With r2SCAN+rVV10, we obtain for PbSn4O9 in C2 a calculated direct band gap of 3.050 eV.

With r2SCAN meta-GGA, we obtain for Tl2MnSnTe4 in I-42m an E_f of -0.4 eV/atom.